First-principles data

- palmierite-type Sr$_{3}$V$_{2}$O$_{8}$: r2SCAN highest phonon frequency at q = 0 for the cell used in the calculation 900.0 cm⁻¹